First-principles data

## InGaZnO<sub>4</sub> (amorphous), In atom (neighbours O at 2.08, 2.10, 2.13, 2.14 and 2.25 Å; nearest metal In at 3.24 Å; 2.37 Å from the defect) at an O vacancy (charge +1; the missing O was bonded to 1 In, 2 Ga and 1 Zn; nearest metals Ga at 2.0 Å, In at 2.4 Å, Ga at 2.5 Å, Ga at 2.8 Å and Zn at 2.9 Å)
HSE06 on r2SCAN geometries results
remark: a learned potential made the glass; it may ionize in a larger cell; this form is never the stable one in HSE06
s-orbital spin population in the atom's PAW sphere: 0.004 electrons
n<sub>p</sub>↑ − n<sub>p</sub>↓ within the atomic PAW sphere: 0.005 electrons
d-projected spin population within the atomic PAW sphere: 0.004 electrons